Calculated properties

Formula & Symmetry & Case & Theory & Remark & Hole effective mass m$_h$* harmonically averaged over directions [m₀] \\
\hline
Sr$_4$PtO$_6$ & #167 & uniaxially strained by +1% along [1$\bar{1}$00] & PBEsol & doubtful & 1.451 \\
Bi$_3$V$_3$N$_8$ & #6 & uniaxially strained by -2.4% along [100] & PBE & doubtful & 0.794 \\